Simulation summary

tantalum ruthenium silicide (TaRu2Si) (space group P4/mmm) by PBEsol → ΔEf -0.6 eV atom⁻¹
bismuth scandium telluride (BiSc3Te6) (space group R3m) by r2SCAN+rVV10 → ΔEf -1.1 eV atom⁻¹
silver gold oxide (Ag3Au3O4) (space group R-3m) by AM05 → ΔEf 0.1 eV atom⁻¹
ordered Sn0.8Ge0.2Te (space group R-3m) by PBEsol → ΔEf -0.2 eV atom⁻¹
MgGa4O7 (space group C2/c) by r2SCAN → ΔEf -2.2 eV atom⁻¹
Au7Ga (space group Fm-3m) by r2SCAN → ΔEf 0.0 eV atom⁻¹
vanadium lead iodide (VPb2I6) (space group C2/m) by rVV10 → ΔEf -0.9 eV atom⁻¹
TaPt intermetallic (space group Cmcm) by PBEsol → ΔEf -0.6 eV atom⁻¹
ordered In0.4Al0.6As (space group I-4m2) by PBEsol → ΔEf -0.3 eV atom⁻¹
scandium oxysulfide (space group C2/c) by SevenNet-l3i5 (machine-learned potential) → ΔEf -3.0 eV atom⁻¹; vs observed: Sc2O2S (hexagonal, P63/mmc): formation enthalpy = -1828 kJ/mol, or -3.789 eV/atom (298 K)
NaCdPSe4 (space group I-4) by MACE-MPA-0 (machine-learned potential) (remark: doubtful: it relaxed to a cell whose proportions differ from the given one's by over 8%) → ΔEf -0.5 eV atom⁻¹
magnesium aluminum oxide (Mg2Al2O5) (space group Ima2) by r2SCAN → ΔEf -3.1 eV atom⁻¹
As3B4P (space group P-43m) by PET-OMAD-S (machine-learned potential) → ΔEf -0.1 eV atom⁻¹
PtNi3Al4 intermetallic (space group Cmmm) by LAK → ΔEf -0.7 eV atom⁻¹
MgCu2Sn2 intermetallic (space group C2/m) by rVV10 → ΔEf 0.0 eV atom⁻¹
Pd3S3Se2Te (space group Cm) by rVV10 → ΔEf -0.3 eV atom⁻¹
Br2Fr2K2O (space group I4/mmm) by PBEsol → ΔEf -1.5 eV atom⁻¹
ordered Sn0.25Ge1.75C (space group C2) by PBEsol → ΔEf 0.6 eV atom⁻¹
CGe7Si2Sn2 (space group P1) by SevenNet-0 (machine-learned potential) → ΔEf 0.2 eV atom⁻¹
ordered GaP0.4As0.6 (space group I-4m2) by WC → ΔEf -0.3 eV atom⁻¹
BaGeO3 (space group P212121) by LDA (remark: doubtful: it includes the strain energy of another functional's geometry) → ΔEf -2.5 eV atom⁻¹
Ru2PtCuAl2 (space group C2) by PBEsol → ΔEf -0.4 eV atom⁻¹
Be5Pd intermetallic (space group F-43m) by MACE-MPA-0 (machine-learned potential) → ΔEf -0.3 eV atom⁻¹
ordered CsAuTe0.5Se2.5 (space group C2) by PET-OMat-S (machine-learned potential) → ΔEf -0.5 eV atom⁻¹
Pd5CdSe (space group P4/mmm) by r2SCAN → ΔEf -0.3 eV atom⁻¹
VTa2W3 (space group P4/mmm) by OFR2 (remark: doubtful: it includes the strain energy of another functional's geometry) → ΔEf -0.1 eV atom⁻¹
CAS2 (space group P-3) by LDA → ΔEf -3.4 eV atom⁻¹; vs observed: CaAl2Si2O8 (anorthite, P-1): formation enthalpy = -4215.6 kJ/mol (298 K)
At2Cs2Na2O (space group I4/mmm) by r2SCAN+rVV10 → ΔEf -1.5 eV atom⁻¹
Zr6MnIn2 intermetallic (space group P-62m) by r2SCAN → ΔEf -0.2 eV atom⁻¹
ordered Sc0.25In0.25Ga0.5N (space group P3m1) by r2SCAN → ΔEf -0.7 eV atom⁻¹
sodium lithium telluride (NaLiTe) (space group P42/mmc) by r2SCAN → ΔEf -1.1 eV atom⁻¹
TaNbRu3Co3 (space group P4mm) by r2SCAN → ΔEf -0.1 eV atom⁻¹